DFT results

DFT (LDA) predicts that a (101) slab of Fe8 Si1 (I4/mmm, No. 139) (9.3 Å film) has a work function of 4.6 eV.

DFT-r2SCAN gives a Cl-for-Br substitution (5-fold site) in Br4 Fe1 Na2 (Cmmm, No. 65) (12.5% Cl) a net spin moment of the cell of 8 μB and a largest spin moment on one atom of 3.633 μB.

r²SCAN+D3(BJ) gives an Ag-for-As substitution in β-As2Te3 (R-3m, No. 166) (1 in 14) a lattice constant a of 4.034 Å, a lattice constant c of 29.47 Å, a mean distance from the doped site to its 6 nearest neighbours of 2.935 Å and a change in volume per atom of -1.387 %.

PET-OMat-S (machine-learned potential) gives Br1 Cl2 Li1 Mg1 (P2_1/m, No. 11) a volume of 23 Å³/atom.

DFT-r2SCAN gives a (11-20) slab of B2 In1 Nb4 P1 (P-6m2, No. 187) (8.2 Å film) a density of states within about 0.2 eV of the Fermi level of 0.441 states/eV per atom.

MACE-MPA-0+D3(BJ) (machine-learned potential) predicts that Ga1 In1 Se2 (Pmm2, No. 25) has a volume of 28 Å³/atom.

r²SCAN+rVV10 predicts that the (100) surface of Rh3Pd (I4/mmm) (5.7 Å film) has a density of states within about 0.2 eV of the Fermi level of 1.606 states/eV per atom.

DFT-HSE06 predicts that As3 Ca4 Cd2 P1 Zn2 (Pm, No. 6) has a formation energy of -0.8 eV/atom.